Computed values

Calculations on an In atom (neighbours O at 2.03, 2.08, 2.11 and 2.21 Å; nearest metal Ga at 2.95 Å; 2.33 Å from the defect) at an O vacancy (charge +1; the missing O was bonded to 1 In and 2 Ga; nearest metals Ga at 2.2 Å, In at 2.3 Å, Ga at 2.9 Å, In at 2.9 Å and Zn at 3.6 Å) in amorphous InGaZnO4 with r2SCAN (remark: not checked against measurements; a learned potential made the glass; this method's Ga and In couplings were 30 to 70% too small in two measured radicals; the isotropic part lacks core polarization; this form is never the stable one in HSE06) yield a Fermi contact term for ¹¹⁵In of 1739 MHz, a ¹¹⁵In A-tensor principal value (smallest by absolute value) of 1671 MHz, a ¹¹⁵In hyperfine interaction along the principal axis of second-strongest coupling of 1684 MHz and a ¹¹⁵In hyperfine coupling tensor principal component (largest in magnitude) of 1861 MHz.